trigonal HfZrVS₆ (P312) was studied in r2SCAN+D3(BJ), where its formation energy from the elements equals -1.55 eV per atom.
Within OFR2, tetragonal SrPdAgSi₂ (I4̄m2) (remark: doubtful: it includes the strain energy of another functional's geometry) is found to have a formation energy from the elements of -0.51 eV per atom.
monoclinic ZnCd₂Hg₄STe₆ (Cm) was studied in GGA-PBEsol, where its formation energy from the elements equals -0.27 eV per atom.
Within rev-vdW-DF2, monoclinic HfS₃ (P2₁/m) is found to have a formation energy from the elements of -1.39 eV per atom.
Within LDA, tetragonal Ni₁₅Sn₄Sb (P4/mmm) (remark: doubtful: it includes the strain energy of another functional's geometry) is found to have a formation energy from the elements of -0.23 eV per atom.
monoclinic ordered Ga₀.₆₂₅Al₀.₃₇₅As₀.₅Sb₀.₅ (Cm) was studied in GGA-PBEsol, where its formation energy from the elements equals -0.21 eV per atom.
Within r²SCAN, tetragonal Co₄Pt₃ (I4/mmm) is found to have a formation energy from the elements of -0.08 eV per atom.
monoclinic PdZrMoSe₆ (Cm) was studied in MACE-MPA-0 (machine-learned potential) (remark: doubtful: it includes the strain energy of another functional's geometry), where its formation energy from the elements equals -0.62 eV per atom.
TiTa2NbC4 (P4mm) was studied in GGA-PBEsol, where its formation energy from the elements equals -0.76 eV per atom.
Within PET-MAD-S 1.6 (machine-learned potential), monoclinic Nb₂V₂N₅ (Cm) is found to have a formation energy from the elements of -1.18 eV per atom.
Within HSE, hexagonal Ca₃Sn (P6₃/mmc) (remark: doubtful: it includes the strain energy of another functional's geometry) is found to have a formation energy from the elements of -0.47 eV per atom.
Within r²SCAN, orthorhombic Ca₄Ag₂CN (Amm2) is found to have a formation energy from the elements of -0.27 eV per atom.
hexagonal LaB₂C₆ (P6/mmm) was studied in r²SCAN, where its formation energy from the elements equals -0.33 eV per atom.
Ti6TaCo5 (Immm) was studied in GGA-PBEsol, where its formation energy from the elements equals -0.31 eV per atom.
hexagonal Ag₂V₃S₆Se (P6̄2m) was studied in SevenNet-0 (machine-learned potential), where its formation energy from the elements equals -0.64 eV per atom.
Within HSE, CaLa2RhS6 (R-3) (remark: doubtful: it includes the strain energy of another functional's geometry) is found to have a formation energy from the elements of -1.65 eV per atom.
monoclinic AgAlSiTe₂Se₂ (C2) was studied in GGA-PBEsol, where its formation energy from the elements equals -0.33 eV per atom.
orthorhombic Ti₃Ir₂PdZnIn₂ (Amm2) was studied in WC (remark: doubtful: it includes the strain energy of another functional's geometry), where its formation energy from the elements equals -0.55 eV per atom.
A sheet of Ti2Mo3S10 (Cm) (1 layer) was studied in HSE06+D3(BJ) (remark: doubtful: it includes the strain energy of another functional's geometry), where its formation energy from the elements equals -1.03 eV per atom.
Within PET-OMat-S (machine-learned potential), SnPt3S2Se6 (Pm) (remark: doubtful: it includes the strain energy of another functional's geometry) is found to have a formation energy from the elements of -0.36 eV per atom.
Within PET-OMat-S (machine-learned potential), orthorhombic MoW₂Pt₆Cu₃ (Cmmm) is found to have a formation energy from the elements of -0.26 eV per atom.
Within r2SCAN+D3(BJ), a 2D sheet of tetragonal VSiTe (P4/nmm) (1 layer) is found to have a formation energy from the elements of -0.30 eV per atom.
Zr4Rh4In3Ga (Imm2) was studied in PET-MAD-S 1.6 (machine-learned potential), where its formation energy from the elements equals -0.59 eV per atom.
Within TM, tetragonal Rb₂Al₃ (I4/mmm) (remark: doubtful: it includes the strain energy of another functional's geometry) is found to have a formation energy from the elements of 0.11 eV per atom.